We ran r2SCAN+D3(BJ)-ATM on orthorhombic Ca6IrAg5 (100) (space group Cmmm, no. 65) (7.6 Å film) and found that its surface formation energy is 0.80 J/m2.